Zr2TiTe6 (R-3) by rVV10 -> lowest zone-centre optic mode frequency (negative when imaginary) 65.89 cm⁻¹
RbK2InCl4 (P2/m, #10), (001)-plane biaxial strain: -0.75% by DFT (r2SCAN) -> lowest zone-centre optic mode frequency (negative when imaginary) 25.88 cm⁻¹, mean electronic dielectric constant ε∞ 2.741, mean long-wavelength refractive index 1.656
ordered Ta0.5Nb0.5C (P-6m2, #187) by DFT (r2SCAN) -> lowest zone-centre optic mode frequency (negative when imaginary) 204.2 cm⁻¹
CuGaAl (F-43m, #216) by DFT-PBEsol -> lowest zone-centre optic mode frequency (negative when imaginary) 191.2 cm⁻¹, electron-phonon mass enhancement parameter λ 0.317, conduction-electron mean free path at 300 K 20.03 nm